First-principles data

Ge3Si5C6 (Cm), neutral Si on the Ge site (next to 2 C), 42-atom simulation cell, with respect to the elemental phases / DFT-LDA (remark: doubtful: it includes the strain energy of another functional's geometry) / formation energy: -0.46 eV
ZrTiFe2 (P4/mmm), neutral Ti vacancy, 32-atom simulation cell, with respect to the elemental phases / r2SCAN+SOC (remark: doubtful: it includes the strain energy of another functional's geometry) / formation energy: 4.44 eV
Au5Ag3In6Sn2 (Pmm2), neutral In on the Ag site (site 3 of 3), 32-atom simulation cell, with respect to the elemental phases / HSE06 hybrid DFT (remark: doubtful: it includes the strain energy of another functional's geometry) / formation energy: 0.25 eV
Sr5Ga2Sn (Fmmm), neutral Sr vacancy (8-fold site), 32-atom simulation cell, with respect to the elemental phases / r2SCAN+SOC (remark: doubtful: it includes the strain energy of another functional's geometry) / formation energy: 1.53 eV
Cu5Ge (Cmmm), neutral Ge on the Cu site (site 1 of 3), 36-atom cell, Ge-rich growth conditions / r2SCAN meta-GGA (remark: doubtful) / formation energy: 0.94 eV
NbMo2Se6, neutral Se vacancy (next to 1 Mo and 2 Nb) in a sheet, 27-atom simulation cell, with respect to the elemental phases / BEEF-vdW (remark: doubtful: it includes the strain energy of another functional's geometry) / formation energy: 2.45 eV
Ti3GeN (Cmcm), neutral N self-interstitial, 30-atom simulation cell, with respect to the elemental phases / r2SCAN+rVV10 / formation energy: -0.06 eV
Sr2As (I4/mmm), neutral Sr vacancy (9-fold site), 30-atom cell, As-rich growth conditions / r2SCAN+D3(BJ) (remark: doubtful: it includes the strain energy of another functional's geometry) / formation energy: -0.27 eV
Sc6WSb2 (P31m), neutral Sb on the Sc site (12-fold site), 27-atom simulation cell, with respect to the elemental phases / HSE06 hybrid DFT (remark: doubtful: it includes the strain energy of another functional's geometry) / formation energy: 0.89 eV
CaCuBi (P31m), neutral Bi-on-Ca antisite, 27-atom cell, from the pure elements / SOGGA11 (remark: doubtful: it includes the strain energy of another functional's geometry) / formation energy: 3.19 eV
ZrNb2MoN4 (P3m1), neutral N self-interstitial, 32-atom simulation cell, with respect to the elemental phases / MS1 (remark: doubtful: it includes the strain energy of another functional's geometry) / formation energy: 3.53 eV
Zr3TaC2N2 (R-3m), neutral Ta vacancy, 32-atom simulation cell, with respect to the elemental phases / r2SCAN+SOC (remark: doubtful: it includes the strain energy of another functional's geometry) / formation energy: 5.90 eV
YbRh2 (Fd-3m), neutral Rh vacancy, 24-atom cell, Yb-rich growth conditions / DFT (PBEsol) (remark: doubtful) / formation energy: 1.11 eV
Ga6Se5S, neutral Ga vacancy (site 1 of 6) in a sheet, 36-atom simulation cell, with respect to the elemental phases / SevenNet-l3i5 (machine-learned potential) / formation energy: 2.19 eV
Sc4CdZnO8 (F-43m), neutral O interstitial, 28-atom cell, from the pure elements / DFT (PBEsol) / formation energy: 1.28 eV
TiPt2Al (P4/mmm), neutral Ti vacancy, (001) biaxial strain ε = -1%, 48-atom cell, relative to the pure elements / HSE06 hybrid DFT (remark: doubtful: it includes the strain energy of another functional's geometry) / formation energy: 1.56 eV